Computed values

At the TM level, Ta4GaGeC2 (P-6m2) shows a calculated band-gap energy of 0.00 eV.